First-principles data

V$_{2}$Pd$_{5}$Pt$_{4}$ intermetallic [P2/m, #10] / r2SCAN / bandgap calculated with spin–orbit coupling (SOC): 0.00 eV
Ba4EuPt3O12 [C2/m] / r2SCAN / bandgap calculated with spin–orbit coupling (SOC): 0.00 eV
Zr2Ir5Si3 [Cmc21] / r2SCAN / bandgap calculated with spin–orbit coupling (SOC): 0.00 eV
SrRhIrSi2 [I-4m2] / r2SCAN / bandgap calculated with spin–orbit coupling (SOC): 0.00 eV